DFT results

Formula, System, Method, Shortest bond from adsorbate Hf to surface Mo [Å]
Hf(OMe)4 adsorbed on bare Mo(110), 0.89 intact molecules per nm², vdW-DF2, 2.87